Computed values

Cu (space group Fm-3m), randomly placed Hf atoms on Cu sites, 2.9 per 100 lattice sites
functional: DFT-PBEsol
root mean square deviation (RMSD) of atomic positions from the lattice sites: 0.08 angstrom
ε_max, largest principal strain against the volume-matched perfect crystal, in any cell, ±2 pp: 1.2 %